## Sn4CuRh2 [R-3m, No. 166]
r²SCAN results
interband ε2 (0.5 eV): 47
interband ε2 (0.75 eV): 40
interband ε2 (1 eV): 25
interband ε2 (1.25 eV): 18
interband ε2 (1.5 eV): 16
interband ε2 (2 eV): 16